According to GGA-PBE, V_Nb⁰ in NbP in I41md (36-atom cell, P-rich) (remark: doubtful) has a formation energy E_f of 2.40 eV. At the GGA-PBEsol level, Hf_Cu⁰ in C11b Hf2Cu (under -0.8% of biaxial strain in the (001) plane, 27-atom cell, Cu-rich) shows a formation energy E_f of 2.60 eV. At the TPSS level, V_Li⁰ in trigonal Li2ZrF6 (27-atom cell, from the pure elements) (remark: doubtful: it includes the strain energy of another functional's geometry) shows a formation energy E_f of 7.47 eV. At the rev-vdW-DF2 level, a neutral H interstitial in W4SeTe7 in Pm (24-atom cell, from the pure elements) (remark: doubtful) shows a formation energy E_f of 0.60 eV. According to GGA-PBE, a neutral Te vacancy in HfTeS2 in P21/m (32-atom cell, from the pure elements) (remark: doubtful: it includes the strain energy of another functional's geometry) has a formation energy E_f of -0.48 eV. At the PET-MAD-S 1.6 (machine-learned potential) level, F_i⁰ in GaP in R-3m (28-atom cell, P-rich) (remark: doubtful) shows a formation energy E_f of -2.57 eV. At the GGA-PBEsol level, V_Si⁰ (site 1 of 3) in SnSi3Ge4 in P3m1 (32-atom cell, from the pure elements) shows a formation energy E_f of 2.72 eV. According to GGA-PBEsol, Vac_Zr⁰ in C15 ZrV2 (24-atom cell, Zr-rich) has a formation energy E_f of 3.89 eV. According to LDA, V_Si⁰ (next to 1 Ge and 3 Si) in SiGe in Cm (36-atom cell, Ge-rich) (remark: doubtful: it includes the strain energy of another functional's geometry) has a formation energy E_f of 3.10 eV. At the GGA-PBEsol level, V_Nb⁰ in NbO in Pm-3m (24-atom cell, O-rich) shows a formation energy E_f of -2.35 eV. At the MACE-MPA-0 (machine-learned potential) level, V_Hg⁰ in HgSnCO in R3m (64-atom cell, from the pure elements) shows a formation energy E_f of 1.14 eV. According to GGA-PBEsol, Ni_Pt⁰ in L12 NiPt3 in Pm-3m (32-atom cell, Pt-rich) (remark: doubtful) has a formation energy E_f of 0.39 eV. At the LDA level, a neutral Sn-on-Ti antisite in half-Heusler TiNiSn in F-43m (24-atom cell, from the pure elements) (remark: doubtful: it includes the strain energy of another functional's geometry) shows a formation energy E_f of 1.58 eV. At the optB88-vdW level, V_Si⁰ (site 1 of 2) in R8 Si (under -1% of biaxial strain in the (0001) plane, 32-atom cell, from the pure elements) (remark: doubtful: it includes the strain energy of another functional's geometry) shows a formation energy E_f of 2.05 eV. At the r²SCAN level, a neutral Ge interstitial in GeSi3 in Pmma (32-atom cell, Si-rich) (remark: doubtful: a label or description may not fit the structure that was computed) shows a formation energy E_f of 4.25 eV. At the r²SCAN level, V_Te⁰ (site 6 of 6) in MgCd3Zn2Te6 in P3m1 (36-atom cell, from the pure elements) (remark: doubtful: it includes the strain energy of another functional's geometry) shows a formation energy E_f of 3.11 eV. At the PET-OMat-S (machine-learned potential) level, V_Al⁰ (next to 1 As and 3 P) in Al2AsP in P3m1 (32-atom cell, from the pure elements) shows a formation energy E_f of 4.53 eV. At the r²SCAN level, V_Ga⁰ in GaAlP2 in P-4m2 (32-atom cell, from the pure elements) (remark: doubtful: it includes the strain energy of another functional's geometry) shows a formation energy E_f of 4.98 eV. According to r²SCAN, Cu_i⁰ in In7As6Sb in I-4m2 (28-atom cell, from the pure elements) (remark: doubtful) has a formation energy E_f of 1.66 eV. According to PW91, V_As⁰ (site 2 of 5) in In2Ga3As5 in Cm (40-atom cell, from the pure elements) (remark: doubtful: it includes the strain energy of another functional's geometry) has a formation energy E_f of 1.55 eV. According to GFN1-xTB (tight binding), V_Cu⁰ (site 1 of 2) in 4H-Cu (36-atom cell, from the pure elements) has a formation energy E_f of 0.21 eV. According to LAK, V_K⁰ in KPt2Se3 in R-3m (24-atom cell, from the pure elements) (remark: doubtful: it includes the strain energy of another functional's geometry) has a formation energy E_f of 3.09 eV. At the GGA-PBE level, V_O⁰ (site 2 of 4) in Zr2HfSiO8 in Cmm2 (24-atom cell, from the pure elements) shows a formation energy E_f of 6.37 eV. According to PET-MAD-S 1.6 (machine-learned potential), a neutral Na vacancy in NaCuSe in P4/nmm (24-atom cell, from the pure elements) has a formation energy E_f of 1.55 eV.